Computed values

1. Ti2N2O in Cmc21: HSE06 calculated minimum direct band gap 3.347 eV
2. La2OSe2(100) slab in Cmc21, 6.2 Å film: HSE06 calculated minimum direct band gap 2.518 eV
3. Sn2PtSe6 in P-31m, ultrathin sheet, 2 layers: HSE06 calculated minimum direct band gap 1.946 eV
4. In2AlAs3 in Imm2, (010) surface, 6.3 Å film: HSE06@PBE calculated minimum direct band gap 1.558 eV
5. CdZnSeTe(010) slab in Cc, 17.2 Å film: HISS calculated minimum direct band gap 2.440 eV
6. AuHgS in C2/m: HSE12 calculated minimum direct band gap 1.801 eV
7. BaZrNb2O8 in P-3m1: HSE06 calculated minimum direct band gap 5.780 eV
8. ScSbSe3 in P21/m: HISS calculated minimum direct band gap 1.750 eV
9. CdHg2Te3(010) slab in Cc, 20.7 Å film: r2SCAN calculated minimum direct band gap 0.568 eV
10. CdSbO2F in P21/m: HSE06+D3 calculated minimum direct band gap 3.177 eV
11. TlHF2, (100) film, about 9 Å thick (on the ordered crystal's own axes): HSE06 calculated minimum direct band gap 4.632 eV
12. MgCdTe2(010) slab in C2/m, 4.2 Å film: PBEsol calculated minimum direct band gap 1.115 eV